DFT results

## C8H12CdN10O2 in Cc, monoclinic
r2SCAN+rVV10 results
electron mass (at 9° from the normal to the bc plane): 5.7 m_e
electron mass (at 9° from c): 7.5 m_e

## AgGaAl14 in Amm2
r2SCAN results
reflectance (450 nm): 91 %
reflectance (550 nm): 90 %
reflectance (633 nm): 90 %
reflectance (650 nm): 90 %

## SrMg30FeO32 in P4/mmm, tetragonal
r2SCAN+U results
energy above hull: 49 meV/atom
density: 3.74 g/cm³

## Y2FePdC in P4/mmm, tetragonal
r2SCAN results
electrons per atom (filled shells, Y 4d): 2.0
band centre from the Fermi level (filled shells, Y 4d): -2.24 eV
electrons per atom (filled shells, Fe 3d): 6.7
band centre from the Fermi level (filled shells, Fe 3d): -2.20 eV
electrons per atom (filled shells, Pd 4d): 9.3
band centre from the Fermi level (filled shells, Pd 4d): -2.96 eV